Calculations on a surface O atom (bonded to Si; accepting an H bond from N, accepting an H bond from O; 0.1 Å below the adsorbate-free surface's top heavy atom) beside reacted NEt3 (turned into C6H16N (with H from the slab, with no bond to the surface)) on amorphous SiO₂ bearing 4.1 OH groups per square nanometer (adsorbate coverage of 0.69 per nm²) with r2SCAN+rVV10 (remark: one small patch, and a learned potential made the glass; the surface is metastable, as it has a lower form; other products may be lower) yield a bond length O-Si of 1.57 Å, a hydrogen-bond length from H to its acceptor (accepted from O) of 1.46 Å and a hydrogen-bond length from H to its acceptor (accepted from N) of 1.58 Å.